Simulation summary

- In (Im-3m), (001) surface, film 7.4 angstroms in thickness: LDA+SOC (remark: doubtful: it includes the strain energy of another functional's geometry) γ_surf 0.53 J m⁻²; vs measured: In (I4/mmm): mean surface energy = 0.63 J/m² (generally measured just below the melting point)
- As5 Ga1 In5 Sb1 (Cm): DFT-PBEsol energy relative to the composition-weighted average of In5GaAs6 and In5GaSb6 in their Cm forms 9.310 meV/atom
- Ge1 O8 Si2 Sn1 (Cmm2), neutral V(Si) (site 1 of 2), 24-atom cell, chemical potentials of the pure elements: DFT-r2SCAN defect formation enthalpy ΔHf 14.55 eV
- Al3 As1 P1 Sb1 (P3m1), neutral V(Sb), supercell size: 24 atoms: TPSS largest on-site spin moment 0.072 Bohr magnetons